According to HISS, the F-for-O substitution in amorphous In-Ga oxide with 1 In to every 5 Ga (at an O site with original Ga–O bond lengths of 1.87, 1.91 and 1.92 Å) (remark: a learned potential made the glass; not checked against measurements; one site in one model; includes a lasting rearrangement of the glass) has a Fermi level, counted upwards from the conduction band minimum, at which the ion takes two electrons and parts into a neutral O vacancy and a distant ion (charge +1) of 0.00 eV.

At the r²SCAN+rVV10 level, the reaction O-H* + Ta(NtBu)(NEt2)3 → O-Ta(NtBu)(NEt2)2* + HNEt2 (first ligand exchange) on hydroxylated monoclinic HfO2(001), with 7.6 bridging OH per nm² (1.06 nm² cell) shows a zero-point energy correction to the adsorption energy before reaction of -0.01 eV and a ZPE contribution to the overall reaction energy, with reactants and products both at infinite separation of -0.01 eV.

At the r²SCAN+rVV10 level, antipolar orthorhombic Hf0.5Zr0.5O2 (Pbca) with 6.25% of the cations replaced by Sc and 3.12% of the anions by Cl (0 GPa, Hf15Zr15Sc2O62Cl2 quasirandom supercell, single configuration) shows a volume per cation of 33.77 Å³.

According to PBEsol on HSE06 geometries, Au on Si's site next to Bi on Si's site in diamond cubic Si (space group Fd-3m) (charge -1, spin 1/2, about C1 symmetry, nucleus: Si with 3 Si at 2.32 to 2.36 Å and 1 Au at 2.38 Å, with the most spin) (remark: the isotropic part lacks core polarization) has a ²⁹Si isotropic hyperfine coupling constant of -72.3 MHz and a b(²⁹Si) (A∥ = a + 2b) of -17.9 MHz.

At the r²SCAN-D4//ωB97X-D3(BJ) level, the exchange reaction SiHI2CH3(g) + Al(CH3)3(g) → SiI2(CH3)2(g) + AlH(CH3)2(g) (remark: not checked against measurements) shows a ΔrH(298 K) of -10.6 kJ mol⁻¹.

At the r²SCAN on r²SCAN+rVV10 geometries level, a surface Zr atom (bonded to 6 O, and to O of the adsorbate; 1.3 Å below the adsorbate-free surface's top heavy atom) beside the adsorbed product of the step O-Hf(NMe2)3* + H2O → O-Hf(NMe2)2(OH)* + HNMe2 (earlier: Hf(NMe2)4 binds at O-H and loses NMe2 as HNMe2) on hydroxylated m-ZrO2(-111) at a bridging OH coverage of 4.5 nm⁻² (θ = 0.75 nm⁻²) (remark: the product may have lower forms; less sure, as electrons probably drifted into a level that the hole pulls down) shows a Zr Bader charge (core-hole state, incl. hole charge) of 2.72 e.

According to PW6B95-D3(BJ)//ωB97X-D3(BJ), the bimolecular gas-phase abstraction step CF3 + Sn(CH3)4 → CHF3 + Sn(CH2)(CH3)3 has a ΔrH(298 K) of -8.3 kJ mol⁻¹.

According to DFT-PBEsol, the band of the symmetric stretch of H bonded to Ru and Si (mixed with the antisymmetric stretch of H bonded to Ru and Si; 2 modes per cell) at the reacting site before the step SiH2Cl* → SiH2* + Cl* (earlier: SiH2Cl2 dissociates at its bond to Cl) on bare Ru(0001) (1.0 nm² cell) (remark: such values missed their lab check in r2SCAN+rVV10; two H had left the Si atom beforehand, which the equation doesn't show) has an intensity-weighted mean harmonic frequency of 1875 cm-1.

According to HSE06 on r²SCAN geometries, an O atom (bonded to 1 In and 2 Ga; to 2 In and 2 Ga without the defect; 3.95 Å from the defect) at interstitial H (charge -1; as H on metal; nearest metals In at 1.8 Å, In at 2.0 Å, Ga at 2.7 Å, Ga at 2.9 Å and Ga at 3.0 Å) in amorphous indium-gallium oxide (1:2 In:Ga) (remark: such values missed their lab check; a learned potential made the glass; usually not the lowest form at this charge) has a ¹⁷O quadrupolar coupling constant C_Q of 4.06 MHz.

According to r²SCAN on HSE06 geometries, Hf-site Ga adjacent to Hf-site W in ZrHfO4 (space group Pc, No. 7) (polar orthorhombic phase, Hf and Zr in alternate (001) planes, charge -1, spin 1, about C1 symmetry, nucleus: W with 7 O at 1.99 to 2.30 Å, part of the defect and with the most spin) (remark: transition-metal guests' couplings missed their lab check; the orbital term is left out, and may be large; the isotropic part lacks core polarization; in a test radical the isotropic part was over 25% off the all-electron value) has an anisotropic ¹⁸³W hyperfine coupling constant b (A∥ = a + 2b) of 8.31 MHz.

According to DFT-r2SCAN, N on Si's site near the interface of pseudomorphic Si0.75Ge0.25 on Si(001) (0.3 Å into Si0.75Ge0.25 from interface 1, local environment 1 Ge + 3 Si) (remark: one site in one model; one charge is only metastable; the same calculation in HSE06 missed its lab check) has a Fermi level position above the Si0.75Ge0.25 VBM where the stable charge state changes between +1 and 0 of -0.18 eV.

According to HSE06-D3(BJ)//r²SCAN+rVV10, the etch step (*Ge)2GeI2 + I(g) → (*Ge)GeI3 + *Ge• (I• breaking the Ge-Ge back bond; once the site has reacted with 1 HI) on mono-H-terminated Ge(100)-(2×1) (one H bonded to each dimer atom) (1.28 nm² surface cell) (remark: this method missed its lab check on barriers; a structure isn't fully relaxed; its electronic state is in doubt; semilocal DFT tends to lower or remove radicals' barriers; the saddle may be that of another motion) has a reaction barrier with respect to the adsorbed reactant of 0.15 eV, a reverse reaction barrier of 0.31 eV and an overall barrier (largest rise from any state to a later one) of 0.15 eV.